[HSE06+D3] ScOI (space group R-3m): heat of formation = -2.71 eV/atom
[r2SCAN+rVV10] gamma-In2S3: heat of formation = -0.74 eV/atom; vs measured: In2S3 (I41/amd): formation enthalpy = -355.6 kJ/mol (298 K)
[DFT (r2SCAN)] PdTlPb (space group Fmmm): heat of formation = -0.19 eV/atom
[DFT (r2SCAN)] tetragonal LaVO4: heat of formation = -3.29 eV/atom
[DFT (r2SCAN)] kotulskite (PdTe) (space group P6_3/mmc): heat of formation = -0.35 eV/atom; vs measured: formation enthalpy = -9 kcal/mol, or -0.195 eV/atom (298 K)
[optB86b-vdW] Rb2Na2In2O3 (space group P-1): heat of formation = -1.22 eV/atom
[DFT (r2SCAN)] Mg3Pd (space group P63/mmc): heat of formation = -0.39 eV/atom
[r2SCAN+rVV10] Ba3PtO (space group Cmcm): heat of formation = -1.40 eV/atom
[DFT (r2SCAN)] Ag3RhCl6 (space group R-3): heat of formation = -0.72 eV/atom
[r2SCAN+rVV10] Be(OH)2 (space group Aea2): heat of formation = -1.83 eV/atom; vs measured: Be(OH)2 (α): formation enthalpy = -902 kJ/mol (298 K)
[DFT (r2SCAN)] Na4Zn2Sn3O10 (space group Cm): heat of formation = -1.80 eV/atom
[r2SCAN+rVV10] Y2O2ICl (space group P4mm): heat of formation = -3.25 eV/atom